Computed values

fluorinated monoclinic HfO2(001), with 7.6 bridging F per nm², recoil ejection of HfF from the surface, kick along the outward normal to the group HfF as a whole with ligands that it shared with its neighbours, which has 4 Hf-O, 1 Hf-F and 1 F-Hf bonds to the surface and whose Hf lies 1.13 Å below the highest atom, 1.06 nm² cell at 0 K, one trajectory after a recoil of 14.26 eV by r2SCAN molecular dynamics (remark: may be off, as the trajectory didn't conserve energy well) => vertical displacement of HfF at 184.87 fs 3.52 angstrom, vertical displacement of HfF at 247.78 fs 4.01 angstrom